compound; symmetry; functional; remark; formation energy referenced to the R3m phases of Ag₂CuAl₄ and Ni₂CuAl₄ [meV per atom]
NiAgCuAl4; Pm; r2SCAN; doubtful: it includes the strain energy of another functional's geometry; 33.97